crystal  symmetry  theory  V/N [Å³/atom]
HfTi2Al2N5  #166  hybrid DFT (HSE06)  9.4